Formula & Case & Method & Remark & Shortest bond from adsorbate F to surface In [Å] & Shortest bond from adsorbate Cl to surface O [Å] & Largest change in Cl-F bond length on adsorption [Å] \\
\hline
ClF$_{3}$/bixbyite-In$_{2}$O$_{3}$(111) (clean surface) & adsorbed without dissociation, 0.56/nm² & r2SCAN+rVV10 & partly dissociated, with a bond stretched by over 18%; at best metastable, as a reacted form is lower in r2SCAN+rVV10 & 2.13 & 1.91 & 0.385 \\